## wurtzite GaN (P63mc), Os on Ga's site, charge 0, spin 1/2, about Cs symmetry, nucleus: Ga with 4 N at 1.95 to 1.96 Å, 3.19 Å from the atom with the most spin, mean of 2 alike
HSE06 results
remark: the isotropic part lacks core polarization
isotropic ⁶⁹Ga hyperfine coupling a: 10.3 MHz
axial ⁶⁹Ga hyperfine coupling b (A∥ = a + 2b): -0.53 MHz